{"compound": "AgCuCdGeS₄", "space_group": "No. 82", "method": "DFT (PBEsol)", "elastic constant C33 [GPa]": 86.74, "elastic constant C44 [GPa]": 31.54, "highest zone-centre vibration of the computed cell [cm⁻¹]": 362.2, "Poisson's ratio (Hill average)": 0.358, "longitudinal speed of sound in a polycrystal [km/s]": 4.627, "transverse speed of sound in a polycrystal [km/s]": 2.176}
{"compound": "scheelite-type scandium vanadate", "method": "DFT (PBEsol)", "elastic constant C33 [GPa]": 235.1, "elastic constant C44 [GPa]": 44.50, "Poisson's ratio (Hill average)": 0.395, "longitudinal speed of sound in a polycrystal [km/s]": 7.229, "transverse speed of sound in a polycrystal [km/s]": 3.008, "elastic Debye temperature [K]": 465.2}
{"compound": "Zr₃Sc₃Ru₂Rh₄", "space_group": "No. 139", "method": "DFT (PBEsol)", "elastic constant C33 [GPa]": 264.2, "elastic constant C44 [GPa]": 60.41, "Poisson's ratio (Hill average)": 0.337, "longitudinal speed of sound in a polycrystal [km/s]": 5.474, "transverse speed of sound in a polycrystal [km/s]": 2.712, "elastic Debye temperature [K]": 355.1}
{"compound": "Nb₂W₂O₁₁", "space_group": "No. 166", "method": "rVV10", "elastic constant C33 [GPa]": 39.80, "elastic constant C44 [GPa]": 18.63, "Poisson's ratio (Hill average)": 0.300}